Computed values

r2SCAN run on Li4Cl3Br [Pm-3m, #221], +1.2% equibiaxial strain in (001) (remark: without LO-TO splitting) finished: highest phonon wavenumber at q = 0 (without LO–TO splitting) = 310 cm⁻¹
r2SCAN run on In5As2Sb3 [R3m, #160], -0.75% equibiaxial strain in (11-20) (remark: without LO-TO splitting) finished: highest phonon wavenumber at q = 0 (without LO–TO splitting) = 212 cm⁻¹
r2SCAN run on kesterite AgCuZnSnSe4 (remark: without LO-TO splitting) finished: highest phonon wavenumber at q = 0 (without LO–TO splitting) = 216 cm⁻¹
r2SCAN run on Pb2Cd2S3Se [R-3m, #166] (remark: without LO-TO splitting) finished: highest phonon wavenumber at q = 0 (without LO–TO splitting) = 251 cm⁻¹